Calculated properties

Calculations on MoReS3Se in P2/m with rVV10 yield an energy of formation of -0.6 eV/atom.
Calculations on ordered In0.5Ga1.5B2As3Sb in P1 with r²SCAN yield an energy of formation of 0.0 eV/atom.
Calculations on ordered Sn0.25Ge0.25Si0.5O2 in P1 with SevenNet-0 (machine-learned potential) yield an energy of formation of -2.2 eV/atom.
With SOGGA, we obtain for Pt3PdCoNiSi6 in Pm an energy of formation of -0.7 eV/atom.
Calculations on KC2N5H4O6 in P1 with DFT-LDA (remark: doubtful: it includes the strain energy of another functional's geometry) yield an energy of formation of -0.8 eV/atom.
Calculations on Zr2Nb2CN in P4mm with rev-vdW-DF2 yield an energy of formation of -0.7 eV/atom.
Calculations on GaAl4B3P8 in Cm with r²SCAN yield an energy of formation of -0.4 eV/atom.
With r2SCAN+rVV10, we obtain for TiNiAl2 in Cmcm an energy of formation of -0.5 eV/atom.
With BLYP, we obtain for WMoC in Pca21 (remark: doubtful: it includes the strain energy of another functional's geometry) an energy of formation of -0.1 eV/atom.
Calculations on HfTi5NbN7 in Imm2 with GGA-PBEsol yield an energy of formation of -1.8 eV/atom.
With DFT-LDA, we obtain for a 2D sheet of Ag2WSe4 in I-42m (1 layer) (remark: doubtful: it includes the strain energy of another functional's geometry) an energy of formation of 0.0 eV/atom.
With HSE, we obtain for YbFe4Ge2 in P42/mnm (remark: doubtful: it includes the strain energy of another functional's geometry) an energy of formation of 0.1 eV/atom.
With TM, we obtain for ordered Pd4Te0.5S0.5 in P-4 an energy of formation of -0.2 eV/atom.
With BEEF-vdW, we obtain for Ga2Mg3Bi3 in Fmmm an energy of formation of 0.0 eV/atom.
Calculations on MgInGa4O8 in F-43m with GGA-PBEsol yield an energy of formation of -1.9 eV/atom.
Calculations on Ru2BiO6 in P-31m with MACE-MPA-0 (machine-learned potential) yield an energy of formation of -1.2 eV/atom.
Calculations on HfNbCoSi2 in C2/m with r²SCAN yield an energy of formation of -0.8 eV/atom.
With r²SCAN, we obtain for Ba9Ga4 in I4/m an energy of formation of -0.3 eV/atom.
With PET-OMAD-S (machine-learned potential), we obtain for RhPtCu2 in R3m an energy of formation of 0.0 eV/atom.
With r²SCAN, we obtain for Rh2Pt4In7Sn in Pm an energy of formation of -0.4 eV/atom.
With PET-OMat-S (machine-learned potential), we obtain for Cu3Ru3NbIr in P3m1 an energy of formation of 0.0 eV/atom.
With vdW-DF-cx, we obtain for HfTa4C3N in Cm (remark: doubtful: it includes the strain energy of another functional's geometry) an energy of formation of -0.9 eV/atom.
With GGA-PBEsol, we obtain for CaSb2O4 in C2/m an energy of formation of -1.9 eV/atom.
Calculations on ordered SnS0.5Se1.5 in R-3m with rev-vdW-DF2 yield an energy of formation of -0.4 eV/atom.
Calculations on NaMn3O6 in C2/m with r²SCAN (remark: doubtful: it includes the strain energy of another functional's geometry) yield an energy of formation of -2.0 eV/atom.
With r²SCAN, we obtain for Cs6TeSO8F2 in F-43m an energy of formation of -2.0 eV/atom.
Calculations on Si2CGe in C2 with GGA-PBEsol yield an energy of formation of 0.2 eV/atom.
With vdW-DF2, we obtain for Hf4Zr2CO2 in C2/m an energy of formation of -1.4 eV/atom.
Calculations on Ti3Co2RuSi3 in Amm2 with GGA-PBEsol yield an energy of formation of -0.9 eV/atom.
Calculations on La2OSe2 in Cmcm with SevenNet-l3i5+D3(BJ) (machine-learned potential) yield an energy of formation of -2.5 eV/atom.
With SevenNet-0 (machine-learned potential), we obtain for NbSn2S6 in R-3 (remark: doubtful: it includes the strain energy of another functional's geometry) an energy of formation of -0.6 eV/atom.
With HSE06+D3(BJ), we obtain for a 2D sheet of aluminum selenide (Al2Se3) in P3m1 (1 layer) (remark: doubtful: it includes the strain energy of another functional's geometry) an energy of formation of -0.9 eV/atom.